Calculated properties

Within PBEsol ΔSCF on r2SCAN geometries, a complex of a S-for-O substitution and a Cu interstitial (S(O)–Cu(i)) in monoclinic HfO2 (charge +1, on the O site with 3 Hf at 2.04 to 2.14 Å, atom: S with 1 Cu at 2.20 Å, 5 Hf at 2.41 to 3.16 Å and 5 O at 2.66 to 2.85 Å, part of the defect) (remark: such values missed their lab check, which had only other elements) is found to have a S 2p XPS chemical shift vs. S on the O site (q = 0) of 0.77 eV. An S atom (bonded to 3 Mo at 2.38 to 2.40 Å; 2.2 Å from the defect's centre; 1.6 Å into the monolayer MoS2 from the interface) at an S vacancy with added 2 F (charge 0; 0.8 Å into the monolayer MoS2 from the interface) in a stack of amorphous SiO2 on single-layer MoS2 was studied in PBEsol ΔSCF on HSE06+D3(BJ) geometries (remark: atoms' shifts narrowly missed their lab check; one small model of the interface), where its S 2p core-level shift relative to the same atom in the defect-free structure equals 0.07 eV, its initial-state component of the S 2p CLS vs. the same atom in the defect-free cell equals 0.13 eV and its screening part of the defect-induced S 2p core-level shift (same atom, with vs. without the defect) equals -0.06 eV.